According to HSE06, Ti2ZrSiGe5 (No. 5) has a heat of formation of -0.46 eV per atom.